monoclinic HfO2 [P21/c], Ba on Hf's site next to a vacancy of O, charge -2, on the O site with 3 Hf at 2.04 to 2.14 Å, atom: O with 2 Hf at 1.94 to 2.04 Å and 1 Ba at 2.39 Å, 2.4 Å from the defect by PBEsol ΔSCF on r2SCAN geometries (remark: such values missed their lab check) => core-level O 1s binding-energy shift (relative to the same site in the perfect crystal) -1.05 eV, core-level O 1s binding-energy shift (relative to the mean over O's sites in the perfect crystal) -1.29 eV
2H-AlN, O-Ca pair (O$_{N}$–Ca$_{Al}$), charge +1, spin 1/2, about C1 symmetry, nucleus: Al with 4 N at 1.86 to 1.94 Å, 1.94 Å from the atom with the most spin by PBEsol on HSE06 geometries (remark: the isotropic part lacks core polarization) => isotropic ²⁷Al hyperfine coupling a -14.9 MHz, axial ²⁷Al hyperfine coupling b (A∥ = a + 2b) 0.72 MHz